DFT results

With a learned potential, in random cells that it relaxed and DFT didn't, we obtain for Ca5In6Al9 in R-3m (pair: Al In) an ordering energy ΔE_ord from a machine-learned interatomic potential, in cells optimised with that potential and not with DFT of -9 meV atom⁻¹.
Calculations on Zn₂HgSe₃ in Imm2, No. 44 (pair: Hg Zn) with a learned potential, in random cells that it relaxed and DFT didn't yield an ordering energy ΔE_ord from a machine-learned interatomic potential, in cells optimised with that potential and not with DFT of 4 meV atom⁻¹.
Calculations on Zr₂ScN₃ in P3̄m1, No. 164 (pair: Sc Zr) with a learned potential, in random cells that it relaxed and DFT didn't yield an ordering energy ΔE_ord from a machine-learned interatomic potential, in cells optimised with that potential and not with DFT of -10 meV atom⁻¹.
With a learned potential, in random cells that it relaxed and DFT didn't, we obtain for CuAuSiTe3 in Cc (pair: Au Cu) an ordering energy ΔE_ord from a machine-learned interatomic potential, in cells optimised with that potential and not with DFT of 4 meV atom⁻¹.
Calculations on GaInNi₂ in Pmm2, No. 25 (pair: Ga In) with a learned potential, in random cells that it relaxed and DFT didn't yield an ordering energy ΔE_ord from a machine-learned interatomic potential, in cells optimised with that potential and not with DFT of -16 meV atom⁻¹.
With a learned potential, in random cells that it relaxed and DFT didn't, we obtain for ZnRh₈Si₃ in Pm, No. 6 (pair: Si Zn) an ordering energy ΔE_ord from a machine-learned interatomic potential, in cells optimised with that potential and not with DFT of 1 meV atom⁻¹.
Calculations on Ta₃Ti in Fm3̄m, No. 225 (pair: Ta Ti) with a learned potential, in random cells that it relaxed and DFT didn't yield an ordering energy ΔE_ord from a machine-learned interatomic potential, in cells optimised with that potential and not with DFT of -7 meV atom⁻¹.
Calculations on RbTlCdSe3 in Cc (pair: Cd Tl) with a learned potential, in random cells that it relaxed and DFT didn't yield an ordering energy ΔE_ord from a machine-learned interatomic potential, in cells optimised with that potential and not with DFT of 38 meV atom⁻¹.